DFT results

CuH2OCl [Cmcm, No. 63] by GGA-PBEsol → volume 11 Å³/atom
1T-hafnium(IV) sulfide [P-3m1, No. 164], +0.5% biaxial strain in the (0001) plane by LDA → energy relative to the unstrained cell 0.480 meV/atom, mean in-plane stress, positive in tension 0.877 GPa
BaSnS2 [P2_1/c, No. 14], +1% uniaxial strain along [010] by HSE06@PBE → calculated smallest direct gap 2.345 eV; vs experiment: unstrained BaSnS2 (monoclinic, P21/c): band gap 2.4 eV
ZnSnO2 [P4mm] by MACE-MPA-0 (machine-learned potential) (remark: doubtful: it includes the strain energy of another functional's geometry) → formation energy -1.2 eV/atom
Mo2IrCu [Pmm2, No. 25], at 6 GPa by GGA-PBEsol → volume 14 Å³/atom
ordered Na0.5Li0.5MnO2 [P2, No. 3] by GGA-PBE (remark: doubtful: it includes the strain energy of another functional's geometry) → formation energy -1.8 eV/atom
TiNbRu2 [Fm-3m, No. 225] by r²SCAN → Poisson's ratio (Hill average) 0.352, longitudinal speed of sound in a polycrystal 6.073 km/s, transverse speed of sound in a polycrystal 2.899 km/s, elastic Debye temperature 392.4 K
cubic SrVO3, spins ferromagnetic by GGA-PBE → density of states within about 0.4 eV of the Fermi level 0.343 states/eV per atom, spin polarisation near the Fermi level 16.67 %